Task: estimate the GGA-PBEsol result for Pt10SeS7 (P1).
Answer: density of states within about 0.4 eV of the Fermi energy 0.309 states/eV per atom and ΔE$_{mix}$ vs. P21/c Pt$_{5}$Se$_{4}$ and P21/c Pt$_{5}$S$_{4}$ 3.415 meV atom⁻¹

Task: estimate the WC result for the Ni$_{2}$GaSi(110) surface (P4/mmm) (slab thickness = 7.9 Å).
Answer: density of states within about 0.2 eV of the Fermi energy 0.507 states/eV per atom

Q: What does GGA-PBEsol give for CaMgMo$_{2}$O$_{8}$ (P2)?
A: The V/N is 12 Å3/atom.

Task: estimate the GAM result for Zr6FeSn2 (P-62m).
Answer: formation energy from the elements -0.3 eV atom⁻¹

Q: What does EV93 give for the Cd$_{3}$O$_{2}$Cl$_{2}$(001) surface (P2$_{1}$/c) (slab thickness = 14.9 Å)?
A: The conduction band minimum below the vacuum level is 3.7 eV.

Task: estimate the HSE03 result for a neutral O interstitial in Ba3FeSn2O9 (P-3m1) (30-atom cell).
Answer: total spin moment per cell 8 Bohr magnetons

Task: estimate the MACE-MPA-0 (machine-learned potential) result for the SrPt$_{2}$CuSi$_{2}$(10-10) surface (P-3m1) (slab thickness = 3.6 Å).
Answer: surface energy σ 1.3 J/m²

Task: estimate the LDA result for a neutral Ga-on-In antisite (next to 3 As and 1 P) in In3Ga4PAs6 (P1) (28-atom cell, from the pure elements) (remark: doubtful: it includes the strain energy of another functional's geometry).
Answer: E$_{f}$ -0.2 eV

Task: estimate the HSE result for a neutral In-on-Cu antisite defect in TiPdCuIn (F-43m) (relative to the pure elements, supercell of 32 atoms) (remark: doubtful: it includes the strain energy of another functional's geometry).
Answer: E$_{f}$ 0.7 eV

Task: estimate the HSE03 result for the Ni$_{2}$CuAl$_{2}$(11-20) surface (R3m) (slab thickness = 5.3 Å) (remark: doubtful: it includes the strain energy of another functional's geometry).
Answer: surface energy σ 1.6 J/m²

Task: estimate the r²SCAN result for the Nb$_{8}$W$_{2}$Mo(001) surface (C2/m) (slab thickness = 12.2 Å).
Answer: work function Φ 3.9 eV

Task: estimate the HSE result for the antifluorite Mg$_{2}$Ge(110) surface (slab thickness = 9.0 Å).
Answer: theoretical smallest direct gap 0.766 eV
Experimentally, bulk Mg2Ge (Fm-3m) has a smallest direct gap of 1.64 eV.

Q: What does r²SCAN give for the (101) surface of Nb4WSi3 (I4/mcm) (11.2 Å film)?
A: The surface energy σ is 2.4 J/m².

Task: estimate the r²SCAN result for the InBSb$_{2}$(11-20) surface (P3m1) (slab thickness = 8.1 Å).
Answer: surface energy σ 0.1 J/m²

Task: estimate the GGA-PBEsol result for CaSO (Imm2) (remark: doubtful: the cell and its end members may not have kept one structure).
Answer: ΔE$_{mix}$ vs. Immm CaO$_{2}$ and Immm CaS$_{2}$ -83.03 meV atom⁻¹

Q: What does r²SCAN give for a Pb-for-Bi substitution (Pb_Bi) in RbLi2BiCl6 (R-3, #148) (1 in 4)?
A: The total spin moment per cell is 1 Bohr magnetons and the highest spin moment of any atom is 0.214 Bohr magnetons.

Task: estimate the PBEsol+DMFT result for a neutral Sr-on-Mn antisite in Sr2MnS2F2 (P-4m2) (28-atom cell).
Answer: maximum long-time d-shell magnetic moment in the paramagnetic phase 4.708 Bohr magnetons and maximum instantaneous local moment of a d shell 4.740 Bohr magnetons

Task: estimate the r²SCAN result for a neutral O vacancy (1-fold site) in KPuCO$_{5}$ (P6$_{3}$/mmc) (simulation box of 48 atoms).
Answer: total spin moment per cell 20 Bohr magnetons and highest spin moment of any atom 4.885 Bohr magnetons

Task: estimate the r²SCAN result for the Ir$_{2}$Pt(0001) surface (P-3m1) (slab thickness = 6.7 Å).
Answer: average nearest-neighbor distance ⟨d$_{NN}$⟩ 2.702 Å, film thickness t from the outermost nuclear positions 4.378 Å and minimum nearest-neighbour distance 2.702 Å

Q: What does vdW-DF3-opt1 give for a neutral Au-on-Ca antisite defect in CaAuAl (P31m) (relative to the pure elements, supercell of 27 atoms) (remark: doubtful: it includes the strain energy of another functional's geometry)?
A: The E$_{f}$ is 1.5 eV.

Task: estimate the HSE result for RhNiSi2 (P4mm) (remark: doubtful: the cell is unstable against strain in DFT).
Answer: bulk elastic modulus 208 GPa

Q: What does r²SCAN give for the neutral H interstitial in CaCuF$_{6}$ (R-3) (simulation box of 32 atoms)?
A: The maximum host-atom displacement Δr$_{max}$ is 0.353 Å.

Q: What does r²SCAN give for a Ni dopant on an Al site in MoAl$_{12}$ (Im-3) (2.08% Ni doping)?
A: The a-axis lattice constant is 7.515 Å, the ⟨d$_{NN}$⟩ (dopant site, 11-fold coordination) is 2.729 Å and the volumetric strain based on volume per atom is -0.822 %.

Q: What does HSE give for the Na$_{4}$AgI$_{5}$(11-20) surface (R-3m) (slab thickness = 6.7 Å)?
A: The theoretical smallest direct gap is 3.314 eV.

Task: estimate the PET-OMAD-S (machine-learned potential) result for a neutral P vacancy in HfRh$_{6}$SiP$_{3}$ (P-6) (relative to the pure elements, supercell of 33 atoms) (remark: doubtful).
Answer: E$_{f}$ 2.7 eV

Task: estimate the r²SCAN result for CaRuC (P4/nmm).
Answer: theoretical band gap 0.0 eV

Task: estimate the r2SCAN+rVV10 result for Zr$_{2}$Ni$_{2}$GaSb (I-42d).
Answer: V/N 18 Å3/atom

Task: estimate the r²SCAN result for CoNiGe$_{2}$ (Pmn2$_{1}$).
Answer: formation energy from the elements -0.2 eV atom⁻¹

Q: What does HSE03 give for the V$_{2}$NiSi$_{2}$(001) surface (C2/m) (slab thickness = 22.8 Å)?
A: The density of states within about 0.2 eV of the Fermi energy is 0.424 states/eV per atom.

Q: What does mTASK give for As substituting for Sb in U3Pd3Sb4 (I-43d) (1 in 16) (remark: doubtful: the moment doesn't fit the electron count, so bands are partly filled on this k-mesh)?
A: The total spin moment per cell is 24.5 Bohr magnetons and the highest spin moment of any atom is 2.243 Bohr magnetons.

Q: What does HSE give for the MoAl$_{4}$(110) surface (I4/m) (slab thickness = 9.3 Å)?
A: The work function Φ is 4.1 eV.

Task: estimate the MGGAC result for a neutral Ni-on-Rh antisite defect (site 1 of 3) in Nb$_{2}$Rh$_{3}$Ni$_{3}$ (Pmmm) (simulation box of 32 atoms).
Answer: density of states within about 0.4 eV of the Fermi energy 0.541 states/eV per atom